DFT results

Pb3SnSeTe3 (P4/mmm, no. 123), (110) face, 12.9 Å film
functional: GGA-PBE
mean distance to the nearest neighbour: 3.023 Å
distance between the film's outermost nuclei: 9.961 Å
shortest distance between two atoms: 2.864 Å

SnSi4C3Ge2 (R3m), (11-20) surface, 3.5 Å film
functional: GGA-PBE
mean distance to the nearest neighbour: 1.984 Å
distance between the film's outermost nuclei: 2.955 Å
shortest distance between two atoms: 1.766 Å

MgCdTe2 (I-42d), (110) surface, 9.1 Å film
functional: GGA-PBEsol
mean distance to the nearest neighbour: 2.753 Å
distance between the film's outermost nuclei: 7.372 Å
shortest distance between two atoms: 2.738 Å

tetradymite-type Sb2SeTe2, atomically thin sheet, 1 layer
functional: PBE+D3(BJ)
mean distance to the nearest neighbour: 2.981 Å
height between the outermost atoms: 7.081 Å
lattice constant a: 4.166 Å

FeB-type titanium monoboride, (001) face, 11.3 Å film
functional: GGA-PBEsol
mean distance to the nearest neighbour: 2.027 Å
distance between the film's outermost nuclei: 10.23 Å
shortest distance between two atoms: 1.738 Å

PdBiSb (P-1), (001) surface, 12.6 Å film
functional: GGA-PBE
mean distance to the nearest neighbour: 2.783 Å
distance between the film's outermost nuclei: 10.68 Å
shortest distance between two atoms: 2.714 Å

TaC (F-43m), (110) surface, 8.4 Å film
functional: DFT-LDA
mean distance to the nearest neighbour: 2.023 Å
distance between the film's outermost nuclei: 6.859 Å
shortest distance between two atoms: 1.998 Å

D022 VAl3 (I4/mmm), (100) surface, 3.7 Å film
functional: GGA-PBEsol
mean distance to the nearest neighbour: 2.635 Å
distance between the film's outermost nuclei: 1.919 Å
shortest distance between two atoms: 2.584 Å

IrPt intermetallic (C2/m, no. 12), (100) face, 13.5 Å film
functional: GGA-PBE
mean distance to the nearest neighbour: 2.693 Å
distance between the film's outermost nuclei: 11.41 Å
shortest distance between two atoms: 2.650 Å

Hf2ZrSe4STe, atomically thin sheet
functional: GGA-PBE
mean distance to the nearest neighbour: 2.661 Å
height between the outermost atoms: 3.417 Å
lattice constant a: 3.793 Å
lattice constant b: 19.70 Å
mean distance from S to its 3 nearest neighbours: 2.559 Å
mean distance from Se to its 3 nearest neighbours: 2.690 Å

Ag (Fm-3m), (001) surface, 6.1 Å film
functional: GGA-PBEsol
mean distance to the nearest neighbour: 2.841 Å
distance between the film's outermost nuclei: 3.986 Å
shortest distance between two atoms: 2.841 Å

Th2S3-type Ti2O3 (Pnma), (001) surface, 12.3 Å film
functional: GGA-PBE
mean distance to the nearest neighbour: 2.000 Å
distance between the film's outermost nuclei: 11.41 Å
shortest distance between two atoms: 1.857 Å